[r2SCAN meta-GGA] ordered Hf0.5Zr0.5O2 (space group #65), Be_{Zr}: distance from the Be atom to its nearest neighbour, O (charge +3) = 1.56 Å, displacement of the Be atom from the lattice site (charge +3) = 1.31 Å, distance from the Be atom to its nearest neighbour, O (charge +2) = 1.61 Å, displacement of the Be atom from the lattice site (charge +2) = 0.94 Å, distance from the Be atom to its nearest neighbour, O (charge -1) = 1.58 Å, displacement of the Be atom from the lattice site (charge -1) = 1.07 Å